BaBiO6Sb in P-31c, point defect Nd_Bi by DFT-HSE06 (remark: 4f levels left out) => trap level Et − Ev (-/2-) 1.90 eV
Br12LiMn5 in C2/m by DFT-HSE06 => computed energy gap 0.17 eV
MgMn3Te4 in P-4m2 by r2SCAN+rVV10 => root-mean-square displacement of magnesium along the c axis at 298 K 0.159 angstrom, Mg RMS displacement ⊥ c at 298 K 0.149 angstrom, root-mean-square displacement of manganese along the c axis at 298 K 0.154 angstrom, Mn RMS displacement ⊥ c at 298 K 0.149 angstrom, root-mean-square displacement of tellurium along the c axis at 298 K 0.148 angstrom, Te RMS displacement ⊥ c at 298 K 0.138 angstrom
B2BaSe6Si in P1, point defect V_Si⁰, at the Si-rich extreme by DFT-r2SCAN => formation energy before geometry optimization 4.78 eV
FePd4Au3 in P4/mmm by r2SCAN + SOC => orbital moment μL of Fe for spins parallel to the c axis 0.059 μB, iron orbital moment m_orb for S ∥ a 0.051 μB
Zr2CrIn in P4/mmm by r2SCAN + SOC => magnetocrystalline anisotropy energy per unit volume 0.17 MJ/m³, magnetocrystalline anisotropy energy 0.083 meV per magnetic atom
ordered Ba0.5Sr0.5Fe2O4 in P-31m by r2SCAN + SOC => orbital moment μL of Fe for spins parallel to the c axis 0.015 μB, orbital magnetic moment of iron with spins along [1 −1 0] 0.017 μB
Al2FeNi in P4/mmm by DFT-r2SCAN => wavelength of the dip in R(λ) 480 nm, dip reflectivity R_dip 41 %
trirutile zinc tantalate, point defect W_Ta by r2SCAN with HSE06 band edges => E_ZPL (hole capture, initial charge 0) 3.37 eV, relaxation energy for hole capture in charge state 0 1.03 eV, average phonon energy ⟨ħω⟩ for hole trapping at a defect of charge 0 76 meV, lower bound to the Huang-Rhys S factor for hole capture at a centre in charge state 0 13.5, classical NMP hole-capture barrier (initial charge state 0) 1.33 eV, PL band maximum ħω_max for radiative capture of a VBM hole in charge state 0 2.34 eV
At4GeO12 in P-1, point defect Sb_Ge, assuming phase equilibrium with the bulk decomposition products by r2SCAN with HSE06 band edges (remark: further charges may be stable) => energy of formation for net charge +1 with the electron chemical potential at the VBM -2.21 eV
TaN-terminated ε-Fe2N-structured Ta2N(11−21)–NiAl(110) interface by r2SCAN+rVV10 => contact angle 47 deg
defect spinel O8Ti3Zn2, point defect Al_Ti, Δμ at the growth limit of lowest defect ΔHf by r2SCAN with HSE06 band edges => midgap formation energy 0.97 eV
Be2Cs2HgI6 in P-1 by r2SCAN+rVV10 => magnitude of e²qQ/h at the Hg site 64.0 MHz, highest zero-field quadrupole resonance frequency of the Hg nuclei 33.7 MHz
beta-gallium(III) oxide in C2/m, V_O-Sn_Ga pair by DFT-HSE06 (remark: shallow levels aren't counted) => lowest stable charge state q_min 1 e
L21 AlMnRh2 by r2SCAN + SOC => magnetocrystalline anisotropy energy per unit volume 0.78 MJ/m³, magnetocrystalline anisotropy energy 0.27 meV per magnetic atom
AgScSe3Sr in P21/m by HSE06 + SOC => undoped conductivity σ divided by scattering time τ at 600 K 5.7e-06 ×10¹⁸ per Ω m s